Computed values

Q: What does HSE06 give for a phosphorus–arsenic defect pair (P_{N}–As_{N}) in GaN (charge +1, spin 1/2, about C1 symmetry, nucleus: Ga with 3 N at 1.92 Å and 1 As at 2.35 Å, 2.35 Å from the atom with the most spin)?
A: The ⁶⁹Ga quadrupole coupling constant is 31.1 MHz, the EFG asymmetry (Vxx − Vyy)/Vzz is 0.10, the Voronoi spin population of the atom is 0.070 electrons, the l = 0 projected spin population in the atom's PAW sphere is 0.005 electrons, the spin-up minus spin-down p occupation in the atom's PAW sphere is 0.037 electrons and the integrated d spin density inside the atomic PAW sphere is 0.011 electrons.